Formula, Case, Method, Mean nearest-neighbour distance [Å], Distance between the outermost atomic planes [Å], Shortest interatomic distance between a substituted site and the remainder of the film [Å]
Ti3V, "(110)-cut slab, ~11 Å thick, outermost Ti replaced by Ta", GGA-PBEsol, 2.636, 9.052, 2.617
CaAuGa, "(100)-cut slab, film thickness ~8 Å, plane indexed on the ordered lattice, Sr replacing the outermost Ca atoms", GGA-PBEsol, 2.747, 7.162, 3.160